| crystal | symmetry | method | high-frequency dielectric constant ε∞ (r2SCAN) | experiment |
|---|---|---|---|---|
| AcVO4 (actinium vanadium oxide) | I4_1/amd | r2SCAN | 3.67 | - |
| trigonal selenium | P3_121 | r2SCAN | 10.53 | electronic permittivity = 12 (trigonal, along c, far-infrared reflectivity) |
| 27R-silicon carbide | - | r2SCAN | 6.62 | SiC (phase not stated): electronic permittivity = 6.7 (approximate) |
| Hg2K12AsTe5 | R-3m | r2SCAN | 4.01 | - |
| Cs2Cd3S4 | Ibam | r2SCAN | 4.46 | - |
| ordered Hg0.25Zn0.75Te | Pmn2_1 | r2SCAN | 8.55 | - |
| ordered Ge0.25Si0.75C | I-42m | r2SCAN | 6.81 | - |
| Ca3(PO4)2 | R-3 | r2SCAN | 3.03 | - |
| sodium hexafluoroscandate | P2_1/c | r2SCAN | 1.99 | - |
| ZnP6ON10 | C2/m | r2SCAN | 4.29 | - |
| TiSi2O6 | C2/c | r2SCAN | 3.38 | - |
| Pb2CdS3 | Pnma | r2SCAN | 8.97 | - |
| Bi2LaO4I | P4/mmm | r2SCAN | 6.14 | - |
| CaSrBaH2S2 | I4mm | r2SCAN | 4.15 | - |
| In2LiS3Cl | P4_332 | r2SCAN | 4.85 | - |
| Al2ZnSiN4 | Pmc2_1 | r2SCAN | 4.54 | - |
| Al4Si4C7 | R-3m | r2SCAN | 6.96 | - |
| ordered GeTe0.4S1.6 | I-4 | r2SCAN | 6.05 | - |
| Cr2HfO8 | P-3m1 | r2SCAN | 4.37 | - |
| Hg4MgSeS4 | I-4 | r2SCAN | 8.33 | - |
| ScInSe3 (scandium indium selenide) | R3m | r2SCAN | 8.14 | - |
| AlGa3CaSr3Li4N8 | P-1 | r2SCAN | 5.41 | - |
| LuBaHO2 | P3_221 | r2SCAN | 4.12 | - |
| LiBaSrBiSe | P4/nmm | r2SCAN | 7.55 | - |